Simulation summary

* Ni$_6$PdFe$_5$ in Cmmm, #65, -1.5% uniaxial strain parallel to [100]: vdW-DF2 magnetic moment 1.4 μB per atom
* CrBiO3 in Pm-3m: LDA (remark: not the ground state) magnetic moment 0.6 μB per atom; vs experiment: CrBiO3 (C2/c): saturation moment per atom 0.01 μB (in a saturating field, approximate weak net moment of antiferromagnet, below 120 K)